Task: estimate the r²SCAN ΔSCF on r²SCAN+rVV10 geometries result for a surface O atom (bonded to 3 Al, and to Ti of the adsorbate; 0.5 Å below the adsorbate-free surface's top heavy atom) beside intact adsorbed TiCl4 on clean amorphous Al2O3 surface (0.90 nm⁻² coverage) (remark: its lab check passed, but had no case like this; one small patch, and a learned potential made the glass; at best metastable, as a reacted form is lower).
Answer: binding energy Eb of the oxygen 1s level with respect to the vacuum level of the surface without adsorbates (calibrated to one measured line) 536.96 eV, O 1s chemical shift referenced to the substrate's own O 1s line 0.09 eV, ΔBE_initial(O 1s) vs. substrate peak 0.56 eV and O 1s XPS shift due to final-state effects, measured from the substrate's own peak -0.47 eV